Calculated properties

transition-state theory on r²SCAN+rVV10 gives the reaction HfCl4 → HfCl3* + Cl* on a-SiO2 with a Si-CH3 coverage of 4.1 nm⁻² (1.45 nm² periodic slab, gas held at 10 Pa) (remark: this method missed its lab check on sticking probabilities; an unconfirmed saddle; may include the release of crowding strain; one patch of a glass that a learned potential made; the slab may have a lower form; with estimated vibrations) a log10 of the net rate per site in s⁻¹ at 150 °C, for this reaction in the absence of competing ones of -13.0, a log10 of the net rate per site in s⁻¹ at 250 °C, for this reaction in the absence of competing ones of -10.5, a log10 of the net rate per site in s⁻¹ at 350 °C, for this reaction in the absence of competing ones of -8.7 and a log10 of the net rate per site in s⁻¹ at 450 °C, for this reaction in the absence of competing ones of -7.4.